Computed values

According to SCAN+rVV10, Na(Nb) in LiNbO₂ (lithium niobite) (space group No. 194) (on 1 of 8 sublattice sites) (remark: doubtful: the moment doesn't fit the electron count, so bands are partly filled on this k-mesh) has a total spin magnetic moment of the cell of 2.125 μ_B and a maximum atom-resolved spin moment of 0.454 μ_B.
According to optPBE-vdW, a (112̄0)-oriented surface of scandium hafnium phosphide ScHfP₂ (space group No. 166) (slab thickness = 12.9 Å) has a calculated electronic band gap of 0.00 eV.
According to DFT (r2SCAN), intermetallic Mg₃RhPt₂ (space group No. 164) has a lattice constant a of 4.404 Å and a unit-cell edge length c of 10.78 Å.
At the WC level, Mg4Sc3Ag (space group P4/mmm) shows an average DOS within approximately ±0.4 eV of the Fermi level of 0.879 states/eV per atom.
At the SCAN+rVV10 level, Y₄Se₃O₂ (space group No. 12) shows an average DOS within approximately ±0.4 eV of the Fermi level of 0.310 states/eV per atom.
According to hybrid DFT (HSE06), Al₄GaP₂As₃(112̄0) (space group No. 160) (slab thickness = 4.0 Å) has a calculated electronic band gap of 2.70 eV.
According to hybrid DFT (HSE06), pyrite-type SnN₂(001) (slab thickness = 12.7 Å) has an E_vac − E_CBM of 3.27 eV.
According to optB88-vdW, Au(Pt) (4-fold site) in intermetallic Y₂Pt₃ZnGa₄ (space group No. 21) (on 1 of 9 sublattice sites) has an average DOS within approximately ±0.4 eV of the Fermi level of 0.503 states/eV per atom.